First-principles data

| compound | symmetry | case | method | result |
|---|---|---|---|---|
| rhombohedral Zn2SbTi3O8 | R-3m | -1% biaxial strain parallel to (10-10) | GAM | N(E) within ~0.4 eV of EF 0.384 states/eV per atom |
| rhombohedral Cu7S5SeTe | R3m | - | PET-OMat-S (machine-learned potential) | modulus of rigidity (Hill average) 11.66 GPa; Young's modulus (Voigt–Reuss–Hill average) 33.30 GPa; stiffness matrix element C11 86.89 GPa; stiffness matrix element C12 69.59 GPa; stiffness matrix element C13 65.71 GPa; stiffness matrix element C33 117.3 GPa |